m-HfO2, aluminum at the hafnium position complexed with niobium at the hafnium position, charge state 0 by r2SCAN meta-GGA (remark: such values missed their lab check) => initial-state ΔBE(O 1s) vs. defect-free crystal (single atom at r = 1.0 Å from defect center) 0.20 eV, initial-state ΔBE(O 1s) vs. defect-free crystal (single atom at r = 1.7 Å from defect center) -0.09 eV, initial-state ΔBE(O 1s) vs. defect-free crystal (single atom at r = 2.4 Å from defect center) -0.26 eV, initial-state ΔBE(O 1s) vs. defect-free crystal (single atom at r = 2.5 Å from defect center) 0.65 eV, initial-state ΔBE(O 1s) vs. defect-free crystal (single atom at r = 2.7 Å from defect center) -0.32 eV, O 1s binding energy shift from the defect-free crystal in the initial-state approximation, for one atom 2.9 Å from the defect centre (lower value of 2 site types at this distance) -0.30 eV